Computed values

formula & case & functional & remark & equilibrium length of the newly formed C-Sc bond in the optimized product structure [Å] \\
\hline
ScF3(100) at its fivefold site & ligand transfer F* + Al(C2H5)3 → C2H5* + AlF(C2H5)2, which hands C2H5 to a top Sc atom (originally bonded to 5 F), 1.62 nm² cell & r2SCAN+rVV10 & the product has a lower form & 2.27 \\